rev-vdW-DF2//r²SCAN+rVV10 run on clean W(110) surface, reaction Mo(NtBu)2(NMe2)2 → Mo(NtBu)2(NMe2)* + NMe2* (Mo(NtBu)2(NMe2)2 = bis(tert-butylimido)bis(dimethylamido)molybdenum) at a full inhibitor layer of butanethiol (bound by BuSH → C4H9S* + ½ H2; 6.1 per nm²), less one molecule per cell,, surface cell area 1.48 nm² (remark: not checked against measurements; a surface atom is drawn up, over an unknown barrier; from a constrained structure, not a true saddle; the reference layer relaxed to a lower form) finished: transition-state energy referenced to the reactants at infinite separation = 6.17 eV, energy barrier with respect to the adsorbed state = 6.84 eV, transition-state energy difference between the inhibited and uninhibited surfaces (inhibited − uninhibited, each at its best site) = 10.92 eV
optB88-vdW//r²SCAN+rVV10 run on amorphous HfO₂ film surface with an areal OH density of 6.7/nm², reaction O-[C2H6ClSi]* + Hf(NMe2)4 → O-Hf(NMe2)3* + [C2H6ClSi]NMe2 (Hf(NMe2)4 = tetrakis(dimethylamido)hafnium) at a full inhibitor layer of dichlorodimethylsilane (bound by SiMe2Cl2 + H* → SiC2H6Cl* + HCl; 3.3 per nm²), less one molecule per cell,, surface cell area 1.19 nm² (remark: not checked against measurements; an unconfirmed saddle; one patch of a glass that a learned potential made) finished: transition-state energy referenced to the reactants at infinite separation = 0.71 eV, energy barrier with respect to the adsorbed state = 1.70 eV
r²SCAN+rVV10 run on bare TiN(100), reaction Ru(tmm)(CO)3 → Ru(tmm)(CO)2* + CO* (Ru(tmm)(CO)3 = tricarbonyl(trimethylenemethane)ruthenium) at a full inhibitor layer of benzaldehyde (bound by benzaldehyde → benzaldehyde*; 2.2 per nm²), less one molecule per cell,, 1.78 nm² cell (remark: not checked against measurements; a higher saddle may lie on the way; from a constrained structure, not a true saddle) finished: transition-state energy referenced to the reactants at infinite separation = -0.34 eV, energy barrier with respect to the adsorbed state = 0.70 eV, transition-state energy difference between the inhibited and uninhibited surfaces (inhibited − uninhibited, each at its best site) = 0.43 eV
rev-vdW-DF2//r²SCAN+rVV10 run on clean Cu(111) surface, reaction [C7H8N]* + HfCl4 → Cl* + [C7H8N]HfCl3 at a full inhibitor layer of p-toluidine (bound by toluidine → C7H8N* + ½ H2; 4.0 per nm²), less one molecule per cell,, surface cell area 1.48 nm² (remark: not checked against measurements; from a constrained structure, not a true saddle; the products lie above the transition state; the top may be a constrained point on the way into the layer) finished: transition-state energy referenced to the reactants at infinite separation = 0.25 eV
ωB97M-V//r²SCAN+rVV10 run on amorphous SiO₂ film surface with an areal OH density of 4.1/nm², reaction O-H* + HfCp(NMe2)3 → O-Hf(C5H5)(NMe2)2* + HNMe2 (HfCp(NMe2)3 = (cyclopentadienyl)tris(dimethylamido)hafnium) at a full inhibitor layer of CF3COOH (bound by CF3COOH + OH* → C2O2F3* + H2O; 3.4 per nm²), less one molecule per cell,, surface cell area 1.45 nm² (remark: not checked against measurements; one patch of a glass that a learned potential made; the slab has a lower form) finished: transition-state energy referenced to the reactants at infinite separation = -0.84 eV, transition-state energy difference between the inhibited and uninhibited surfaces (inhibited − uninhibited, each at its best site) = 0.87 eV, reaction energy to the adsorbed products, relative to the separated reactants = -1.47 eV, reaction energy between isolated reactants and isolated products = -1.11 eV
r²SCAN+rVV10 run on clean Ru(0001) surface, reaction Ru(EtCp)2 → C14H17Ru* + H* (by C-H scission; Ru(EtCp)2 = bis(ethylcyclopentadienyl)ruthenium) at a full inhibitor layer of octylphosphonic acid (bound by OctPO3H2 → PC8H18O3* + ½ H2; 5.7 per nm²), less one molecule per cell,, surface cell area 1.57 nm² (remark: not checked against measurements; from a constrained structure, not a true saddle; the reference layer relaxed to a lower form) finished: transition-state energy referenced to the reactants at infinite separation = 2.79 eV, energy barrier with respect to the adsorbed state = 3.41 eV, transition-state energy difference between the inhibited and uninhibited surfaces (inhibited − uninhibited, each at its best site) = 5.08 eV